DFT results

vacancy-ordered double perovskite Rb₂WCl₆, point defect Vac_Cl⁰, supercell size: 36 atoms | GGA-PBEsol (remark: doubtful: the average over energy may be far from the value at the Fermi level itself, and can even change the other way) | D(E) averaged from about 0.4 eV below to about 0.4 eV above EF 0.811 states/eV per atom
hexagonal MoSSe [P-6m2], point defect Bi_Mo (next to 6 Se), 1/8 substitution | rev-vdW-DF2 | unit cell dimension a 3.282 Å | lattice parameter c 12.84 Å | ⟨dNN⟩ (dopant site, 6-fold coordination) 2.806 Å | lattice volume change on a per-atom basis 4.474 %
(001)-oriented rock-salt nickel oxide surface, slab thickness = 4.1 Å | GGA-PBE (remark: not the ground state) | net magnetization 0.84 μB/atom
rock-salt strontium sulfide, point defect Se_S, 1/27 substitution | AM05 (remark: doubtful: it includes the strain energy of another functional's geometry) | energy of substitution 0.18 eV